First-principles data

Calculations on the aqueous cleavage of the Si-O bond of Si(OH)2F-OH by HF2⁻ with NH4⁺ (3 more waters included explicitly, 1 mol dm⁻³ etchant with its components already associated, proceeds associatively) with r2SCAN-D4/SMD//B3LYP-D4 (remark: this method missed its lab check; in ωB97M-V/SMD it lies below a neighboring minimum, so is no barrier from that side) yield a Gibbs energy of the second transition state relative to the separated reactants (H transfer, 25 °C) of 2.5 kJ/mol. With LAK on r2SCAN geometries, we obtain for a Zn atom (bonded to 4 O; 2.96 Å from the defect) at interstitial H (charge -1; as H on metal; nearest metals Zn at 1.7 Å, Zn at 1.8 Å, Zn at 2.9 Å, Zn at 3.0 Å and Ga at 3.1 Å) in amorphous gallium zinc oxide with an atomic Ga:Zn ratio of 1:5 (remark: such values missed their lab check; a learned potential made the glass; usually not the lowest form at this charge) a quadrupole coupling C_Q of ⁶⁷Zn of 21.1 MHz. Calculations on the (Si_{Y} + Si_{Y}) complex in cubic Y2O3 (charge +1, spin 1/2, on the Y site with 6 O at a mean 2.28 Å and the Y site with 6 O at a mean 2.28 Å, about C1 symmetry, nucleus: Y with 6 O at 2.25 to 2.81 Å, 3.82 Å from the atom with the most spin) with PBEsol on HSE06 geometries (remark: this charge is never the stable one) yield a net spin on the atom (in its Voronoi cell) of 0.183 electrons. Calculations on an O atom (bonded to 1 In, 1 Ga and 1 Zn at 1.85 to 2.05 Å) in amorphous In-Ga-Zn oxide (In:Ga:Zn = 1:3:2) (defect-free, quenched sample 8) with LAK on r2SCAN geometries (remark: such values missed their lab check; a learned potential made the glass) yield a quadrupole coupling C_Q of ¹⁷O of 4.55 MHz. With PBE0-D3(BJ)/SMD//B3LYP-D4, we obtain for the aqueous oxidation of the Si-Ge bond of Si(GeH3)3-GeH3 (a cluster model of SiGe) by peracetic acid with HF (3 further explicit waters, etchant at 1 mol/L, its parts already together, one-step oxidation) (remark: this method missed its lab check) a Gibbs energy of the reactant complex relative to the separated reactants (25 °C) of 19.1 kJ/mol, a Gibbs energy of the transition state relative to the separated reactants (Si-O forms, Ge-O forms, Si-Ge breaks, O-O breaks and 3 H transfers, 25 °C) of 117.1 kJ/mol and a Gibbs energy of the product complex relative to the separated reactants (25 °C) of -368.3 kJ/mol. With r2SCAN on HSE06 geometries, we obtain for the (Ge_{Ga} + Ca_{Ga}) complex in gallium nitride (GaN) (charge +1, spin 1/2, about C1 symmetry, nucleus: N with 4 Ga at 1.92 to 1.96 Å, 2.88 Å from the atom with the most spin) a quadrupole coupling eQVzz/h of ¹⁴N of 0.33 MHz and a net spin on the atom (in its Voronoi cell) of 0.068 electrons. With B3LYP-D4/C-PCM, we obtain for the aqueous cleavage of the Si-O bond of Si-OH at a corner of the cage Si4O6, whose other corners bear H (a cluster model of SiO2) by HF2⁻ (with 3 extra explicit water molecules and 1 M etchant, via an associative route) (remark: this method missed its lab check) a Gibbs energy rise at 25 °C (between the two points that set ωB97M-V's barrier) of 26.2 kJ/mol. With CCSD(T)//ωB97X-D3(BJ), we obtain for the gas-phase dissociative ionization e⁻ + Ni(CO)3(NH3) → Ni(CO)3⁺ + NH3 + 2 e⁻ (remark: not checked against measurements; a large triples correction) a thermochemical threshold energy at 0 K of 9.00 eV. Calculations on an O atom (bonded to 4 In at 2.06 to 2.25 Å) in amorphous indium zinc oxide with an atomic In:Zn ratio of 2:1 (quenched sample no. 4, free of defects) with r2SCAN with semicore states (remark: such values missed their lab check; a learned potential made the glass; the sign means little, as η is near 1) yield a quadrupole coupling C_Q of ¹⁷O of 2.47 MHz. With optB86b-vdW on r2SCAN geometries, we obtain for silver diffusion via vacancies in Rh-Al compound RhAl [Pm-3m] (substituting for Al, as a complex with a vacant Al site) (remark: the same calculation in r2SCAN missed its lab check) an activation energy of diffusion at a fixed vacancy concentration of 2.55 eV. Calculations on N replacing O, plus added F, near the interface of an amorphous HfO2 layer on amorphous In2O3 (depth in a-In2O3 = 2.3 Å, relative to interface 1) with r²SCAN (remark: one site in one model; includes a wider rearrangement of the stack; its depth differs with its charge; an unsure charge correction; not checked against measurements) yield a binding energy (positive if bound) relative to a free F atom (charge +6 before and after) of 4.67 eV. Calculations on cadmium sulfide (CdS) [F-43m] (stretched along [110], otherwise unconstrained) with RPBE yield a true tensile stress (at 27.5% tensile strain) of 6.50 GPa, a true tensile stress (at 28.7% tensile strain) of 6.39 GPa and a true tensile stress (at 30% tensile strain) of 6.18 GPa. Calculations on the (S_{O} + Li_{Ga}) complex in beta-Ga2O3 (charge -2, on the O site with 3 Ga at 1.84 to 1.94 Å and the Ga site with 4 O at 1.84 to 1.87 Å, atom: S with 2 Ga at 2.24 Å, 1 Li at 2.27 Å and 2 O at 2.86 to 2.87 Å, part of the defect) with r2SCAN ΔSCF (remark: such values missed their lab check, which had only other elements) yield a core-level S 2p binding-energy shift (relative to S on O's site at charge 0) of -1.60 eV, an initial-state part of the S 2p shift (relative to S on O's site at charge 0) of -1.56 eV and a final-state (screening) part of the S 2p shift (relative to S on O's site at charge 0) of -0.04 eV. With r2SCAN+rVV10, we obtain for a shorted capacitor of polar (Pca21) HfO2 (111) between Ru(0001) electrodes (6 cation planes thick, hcp Ru strained to fit the film, abrupt single-domain model, polarization counted from cubic fluorite, polarized from bottom to top, with one O vacancy just under cation plane 2 from the bottom (by its place in the cubic fluorite), on a site that is fourfold in the bulk, one per 45 Å², neutral cell) (remark: not checked against measurements) a number of electrons that the defect gives the bottom electrode's own atoms (Bader) of 0.54 and a number of electrons that the defect gives the top electrode's own atoms (Bader) of 0.14. Calculations on an H atom (of a hydroxyl; nearest O at 0.974 and 2.00 Å; its O has Ga at 1.94 Å (which has 3 O), Ga at 1.99 Å (5 O)) at interstitial H (charge -1; as a hydroxyl; nearest metals Ga at 2.3 Å, Ga at 2.5 Å, Ga at 2.5 Å, Zn at 3.0 Å and Zn at 3.5 Å) in amorphous gallium zinc oxide with an atomic Ga:Zn ratio of 1:2 with r²SCAN (remark: such values missed their lab check, which had only other elements; a learned potential made the glass; metals trap two of the electrons, and in HSE06 such forms are almost never as stable as charge +1) yield a quadrupole coupling C_Q of ²H of 0.265 MHz and a field-gradient asymmetry η of 0.11. With r2SCAN on r2SCAN+rVV10 geometries, we obtain for a C atom (bonded to 3 H and Hf) of intact adsorbed Hf(MeCp)2Me(OMe) on monoclinic ZrO2(-111) hydroxylated to 4.5 bridged OH groups/nm² (at a coverage of 0.75/nm²) a Bader charge of C (ground state) of -0.37 e, a Bader charge of C (with the core hole, counting its charge) of -1.19 e and an adsorbate's gain of Bader electrons with the core hole (which overstates the charge transfer) of 0.13. With PBEsol ΔSCF on r2SCAN+rVV10 geometries, we obtain for an N atom (in C2H6N; bonded to 2 C, and to 2 Mo of the surface) of reacted W(NtBu)2(NMe2)2 (split into C10H24N3W (on Mo) and C2H6N (on Mo)) on bare Mo(110) (coverage 0.65 per nm²) (remark: not checked against measurements; other products may be lower) a core-level N 1s binding-energy shift (relative to N bonded to 2 C and W in gaseous W(NtBu)2(NMe2)2, after adding the adsorbate-free surface's work function) of -0.07 eV. With r²SCAN, we obtain for an O vacancy near the interface of monoclinic HfO2(001) on amorphous SiO2 (0.8 Å into the monoclinic HfO2 from interface 2, total charge +2, reaction: H in the O vacancy + H on a nearby anion → the vacancy + H2) (remark: one path at one site in one model; not checked against measurements) a forward barrier of 1.13 eV, a reverse barrier of 0.05 eV and a reaction energy (final less initial state) of 1.08 eV. With PBEsol ΔSCF on HSE06 geometries, we obtain for an O atom (bonded to 3 Al at 1.75 to 1.86 Å; 2.6 Å from the defect's centre; 4.9 Å into the amorphous Al2O3 from the interface) at an O vacancy with added H (charge +3; 4.7 Å into the amorphous Al2O3 from the interface) in a stack of amorphous Al2O3 on amorphous In3GaZn2O8 (remark: atoms' shifts narrowly missed their lab check; one small model of the interface; includes a wider rearrangement of the stack; atoms move off their sites; the passivant doesn't stay bonded at the defect) a core-level O 1s binding-energy shift (relative to the same atom without the defect) of 2.02 eV, an initial-state part of the O 1s shift (relative to the same atom without the defect) of 2.01 eV and a final-state (screening) part of the O 1s shift (relative to the same atom without the defect) of 0.01 eV. Calculations on a surface Al atom (bonded to 3 N, and to Cl of the adsorbate; 1.8 Å below the adsorbate-free surface's top heavy atom) beside intact adsorbed AlMe2Cl on AlN(0001), with three F for every four top Al atoms (coverage 1.00 per nm²) with PBEsol ΔSCF on r2SCAN+rVV10 geometries (remark: its lab check passed, but had no case like this; the slab has an unscreened polarization field; the slab's own field lowers the top's lines by roughly 0.55 eV against the substrate's; at best metastable, as a reacted form is lower; a bond of the surface opens) yield a core-level Al 2p3/2 binding-energy shift (relative to the substrate's own line) of 0.30 eV. Calculations on the reaction C2H5* → H* + C2H4(g) (β-hydride elimination; the group's β H atom goes to a surface As atom that is bonded to its site) at two atoms of one trimer (As-C2H5 and bare As) on otherwise clean InAs(111)B-2×2 (1.92 nm² surface cell) with rev-vdW-DF2//r2SCAN+rVV10 (remark: not checked against measurements; a higher saddle may lie on the way; other bonds change too; the forward barrier counts from a state in which a bond has already changed; the saddle covers only part of the step; the surface rearranged as it relaxed) yield an activation barrier (from the start of the path) of 1.61 eV and a reverse barrier (from the adsorbed products) of 0.52 eV. With RPBE//r2SCAN+rVV10, we obtain for the etch step *Zn + *SH + HF(g) + H2O(g) → *Zn-F + H2O(g) + H2S(g) (HF turning SH into H2S, with H2O as the proton's relay) on zinc-blende ZnS(110), one H2S per outermost Zn, one in three present as SH + H (1.22 nm² surface cell) (remark: not checked against measurements; a lower path may exist; the product is barely a minimum; the reference surface relaxed to a lower form) a reverse barrier (from the adsorbed products) of 0.00 eV. Calculations on a single interstitial Y atom in a-Ni55W45 (seeded in the largest open-volume sites and relaxed, site-averaged) with PBEsol on r2SCAN geometries (remark: not checked against measurements; a learned potential made the glass) yield a solution energy (against bulk Y) of 0.70 eV. With rev-vdW-DF2, we obtain for CHCOH on η2-CuAl(001), Al/Cu termination, axes chosen so that b < c < a (remark: this method missed its lab check on binding energies) a harmonic free energy of adsorption at 10 Pa (200 °C) of -1.27 eV, a harmonic free energy of adsorption at 10 Pa (300 °C) of -1.00 eV and a harmonic free energy of adsorption at 10 Pa (400 °C) of -0.73 eV.